{"formula": "SbBN2", "sg": "P-6m2", "case": "on the lattice of AlBN2", "xc": "rev-vdW-DF2", "average nearest-neighbor distance [Å]": 1.788, "mean bond length between the Sb site and its 3 nearest neighbours [Å]": 1.917}
{"formula": "Ge2NCl", "case": "sheet, +2% biaxial strain in its plane", "xc": "DFT (PBE)", "average nearest-neighbor distance [Å]": 2.130, "thickness between the outermost atoms [Å]": 6.215, "minimum first-shell coordination distance d_min of Cl [Å]": 2.502, "longest center-to-vertex distance in the Cl coordination polyhedron [Å]": 2.502}
{"formula": "cubic perovskite AgNbO₃", "case": "lattice fixed to that of NaNbO₃", "xc": "r2SCAN meta-GGA", "average nearest-neighbor distance [Å]": 2.137, "mean bond length between the Ag site and its 12 nearest neighbours [Å]": 2.790}
{"formula": "ZrNiSn", "sg": "F-43m", "case": "lattice fixed to that of ZrPtSn", "xc": "DFT (PBEsol)", "average nearest-neighbor distance [Å]": 2.744, "mean bond length between the Ni site and its 8 nearest neighbours [Å]": 2.744}
{"formula": "Ga2Al2As3Sb", "sg": "Pm", "case": "on the lattice of Ga2Al2P3Sb", "xc": "r2SCAN meta-GGA", "average nearest-neighbor distance [Å]": 2.413, "mean bond length between the As site and its 4 nearest neighbours [Å]": 2.404}
{"formula": "TiIr₂NiSi₄", "sg": "Pm", "case": "shear strain of +1.12% between the [100] and [010] directions", "xc": "DFT (PBE)", "average nearest-neighbor distance [Å]": 2.354, "minimum first-shell coordination distance d_min of Ir [Å]": 2.320, "longest center-to-vertex distance in the Ir coordination polyhedron [Å]": 2.723}
{"formula": "Li3Pt", "sg": "Fm-3m", "xc": "DFT (PBEsol)", "remark": "doubtful", "average nearest-neighbor distance [Å]": 2.599, "a [Å]": 6.001, "mean bond length between the Pt site and its 12 nearest neighbours [Å]": 2.733}
{"formula": "Al2TaNbN4O2", "sg": "P1", "case": "+2% biaxial strain in the (001) plane, other dimensions held", "xc": "DFT (PBE)", "average nearest-neighbor distance [Å]": 1.859, "minimum first-shell coordination distance d_min of Al [Å]": 1.790, "longest center-to-vertex distance in the Al coordination polyhedron [Å]": 1.942}
{"formula": "ordered GaTe₀.₇₅Se₀.₂₅", "sg": "P3m1", "case": "biaxially strained by +2.25% in the (0001) plane, cell otherwise fixed", "xc": "PBE+D3(BJ)", "average nearest-neighbor distance [Å]": 2.560, "minimum first-shell coordination distance d_min of Te [Å]": 2.685, "longest center-to-vertex distance in the Te coordination polyhedron [Å]": 2.689}
{"formula": "Al₂O₃", "sg": "R3m", "case": "+2.4% axial strain along [0001] at fixed cross-section", "xc": "DFT (PBEsol)", "average nearest-neighbor distance [Å]": 1.879, "minimum first-shell coordination distance d_min of Al [Å]": 1.740, "longest center-to-vertex distance in the Al coordination polyhedron [Å]": 2.010}
{"formula": "HfZrN2", "sg": "P4/mmm", "case": "on the lattice of HfTiN2", "xc": "DFT (PBE)", "average nearest-neighbor distance [Å]": 2.204, "mean bond length between the Zr site and its 6 nearest neighbours [Å]": 2.208}
{"formula": "WVSe₂Te₂", "case": "2D sheet, uniaxially strained by +6% along a shortest lattice vector, transverse dimensions unchanged", "xc": "DFT (PBEsol)", "average nearest-neighbor distance [Å]": 2.571, "thickness between the outermost atoms [Å]": 3.807, "minimum first-shell coordination distance d_min of W [Å]": 2.502}
{"formula": "VMoC₂", "sg": "P4/mmm", "case": "lattice fixed to that of VNbC₂", "xc": "DFT (PBE)", "average nearest-neighbor distance [Å]": 2.168, "mean bond length between the Mo site and its 6 nearest neighbours [Å]": 2.174}
{"formula": "BiSb₃SeTe₅", "sg": "Cm", "case": "biaxially strained by -3% in the (001) plane, cell otherwise fixed", "xc": "r²SCAN+D3(BJ)", "average nearest-neighbor distance [Å]": 2.984, "minimum first-shell coordination distance d_min of Te [Å]": 2.955, "longest center-to-vertex distance in the Te coordination polyhedron [Å]": 3.200}
{"formula": "WMoS₂Te₂", "sg": "Pm", "case": "+1.6% axial strain along [010] at fixed cross-section", "xc": "PBE+D3(BJ)", "average nearest-neighbor distance [Å]": 2.523, "minimum first-shell coordination distance d_min of W [Å]": 2.388, "longest center-to-vertex distance in the W coordination polyhedron [Å]": 2.954}
{"formula": "Hf₂TaNi₂Si₃", "sg": "Cm", "case": "biaxially strained by -2.4% in the (001) plane, cell otherwise fixed", "xc": "DFT (PBEsol)", "average nearest-neighbor distance [Å]": 2.372, "minimum first-shell coordination distance d_min of Ta [Å]": 2.592, "longest center-to-vertex distance in the Ta coordination polyhedron [Å]": 3.382}
{"formula": "Ti4N4SO", "sg": "Cm", "case": "+1.12% shear strain between [001] and [010]", "xc": "DFT (PBEsol)", "average nearest-neighbor distance [Å]": 1.907, "minimum first-shell coordination distance d_min of Ti [Å]": 1.815, "longest center-to-vertex distance in the Ti coordination polyhedron [Å]": 1.916}
{"formula": "InGa3As2Sb2", "sg": "Pm", "case": "+2.25% shear strain between [001] and [010]", "xc": "DFT (PBE)", "average nearest-neighbor distance [Å]": 2.588, "minimum first-shell coordination distance d_min of Ga [Å]": 2.532, "longest center-to-vertex distance in the Ga coordination polyhedron [Å]": 2.714}
{"formula": "Al₄HfC₄", "sg": "P-3m1", "case": "lattice fixed to that of Al₄TiC₄", "xc": "DFT (PBE)", "average nearest-neighbor distance [Å]": 2.014, "mean bond length between the Hf site and its 6 nearest neighbours [Å]": 2.328}
{"formula": "PtOS", "sg": "P4/nmm", "case": "lattice fixed to that of ZrOS", "xc": "DFT (PBEsol)", "average nearest-neighbor distance [Å]": 2.375, "mean bond length between the Pt site and its 4 nearest neighbours [Å]": 2.331}
{"formula": "In2GaAlO6", "sg": "R3", "case": "+1.5% shear strain between [11-20] and [1-100]", "xc": "DFT (PBEsol)", "average nearest-neighbor distance [Å]": 1.961, "minimum first-shell coordination distance d_min of Ga [Å]": 1.947, "longest center-to-vertex distance in the Ga coordination polyhedron [Å]": 2.082}
{"formula": "Mn₂As", "sg": "P4/nmm", "case": "+2.4% axial strain along [110] at fixed cross-section", "xc": "DFT (PBEsol)", "average nearest-neighbor distance [Å]": 2.420, "minimum first-shell coordination distance d_min of Mn [Å]": 2.417, "longest center-to-vertex distance in the Mn coordination polyhedron [Å]": 3.169}
{"formula": "CSi₅", "sg": "P-6m2", "case": "biaxially strained by +1% in the (0001) plane, cell otherwise fixed", "xc": "r2SCAN meta-GGA", "average nearest-neighbor distance [Å]": 2.141, "minimum first-shell coordination distance d_min of Si [Å]": 1.931, "longest center-to-vertex distance in the Si coordination polyhedron [Å]": 2.361}
{"formula": "Cd₅ZnS₆", "sg": "P3m1", "case": "biaxially strained by +1% in the (0001) plane, cell otherwise fixed", "xc": "DFT (PBEsol)", "average nearest-neighbor distance [Å]": 2.485, "minimum first-shell coordination distance d_min of S [Å]": 2.333, "longest center-to-vertex distance in the S coordination polyhedron [Å]": 2.540}
{"formula": "Au2PbCO", "sg": "Amm2", "case": "on the lattice of Au2GeCO", "xc": "DFT (PBEsol)", "average nearest-neighbor distance [Å]": 2.025, "mean bond length between the Pb site and its 9 nearest neighbours [Å]": 2.876}
{"formula": "CrO₃", "sg": "Ama2", "case": "+1.5% axial strain along [001] at fixed cross-section", "xc": "PBE+D3(BJ)", "average nearest-neighbor distance [Å]": 1.626, "minimum first-shell coordination distance d_min of O [Å]": 1.581, "longest center-to-vertex distance in the O coordination polyhedron [Å]": 1.756}
{"formula": "alpha-ZrSi", "sg": "Pnma", "case": "biaxially strained by -2.4% in the (001) plane, cell otherwise fixed", "xc": "DFT (PBEsol)", "average nearest-neighbor distance [Å]": 2.538, "minimum first-shell coordination distance d_min of Si [Å]": 2.412, "longest center-to-vertex distance in the Si coordination polyhedron [Å]": 2.860}
{"formula": "NaAgSc₂Te₂Se₂", "sg": "P4/mmm", "case": "shear strain of +1.8% between the [110] and [001] directions", "xc": "r2SCAN meta-GGA", "average nearest-neighbor distance [Å]": 2.859, "minimum first-shell coordination distance d_min of Sc [Å]": 2.859, "longest center-to-vertex distance in the Sc coordination polyhedron [Å]": 2.938}
{"formula": "ordered Sn₀.₂₅Si₀.₇₅", "sg": "P3m1", "case": "biaxially strained by +1.6% in the (0001) plane, cell otherwise fixed", "xc": "DFT (PBE)", "average nearest-neighbor distance [Å]": 2.458, "minimum first-shell coordination distance d_min of Si [Å]": 2.387, "longest center-to-vertex distance in the Si coordination polyhedron [Å]": 2.643}
{"formula": "WTiO₄", "sg": "I-4m2", "case": "shear strain of +3.6% between the [100] and [001] directions", "xc": "DFT (PBE)", "average nearest-neighbor distance [Å]": 1.967, "minimum first-shell coordination distance d_min of W [Å]": 1.967, "longest center-to-vertex distance in the W coordination polyhedron [Å]": 2.062}
{"formula": "Ba₃SrO₂Br₄", "sg": "Cm", "case": "lattice fixed to that of Ba₃SrO₂I₄", "xc": "DFT (PBE)", "average nearest-neighbor distance [Å]": 2.840, "average distance from the Br site to the atoms in its nearest-neighbour shell [Å]": 3.776}
{"formula": "SnAs₂S₂Te₂", "sg": "I-4m2", "case": "lattice fixed to that of SnSb₂S₂Te₂", "xc": "DFT (PBE)", "average nearest-neighbor distance [Å]": 2.785, "mean bond length between the As site and its 6 nearest neighbours [Å]": 2.934}